Calculated properties

compound	case	method	remark	barrier to migrate 10 Å from its lowest site [eV]
isolated Li atom dissolved in borosilicate glass (B/Si = 4/15)	0 charge state, average over supercells	HSE06 on r2SCAN geometries	not checked against measurements; the glass is a bond-switching model; charge or spin leaves the guest in some cells; a lower path may be missing; an electronic state is unsure	1.22
an extra Ni atom in amorphous SiO2	charge 0, mean over cells	r2SCAN+rVV10 on r2SCAN geometries	not checked against measurements; a learned potential made the glass	1.30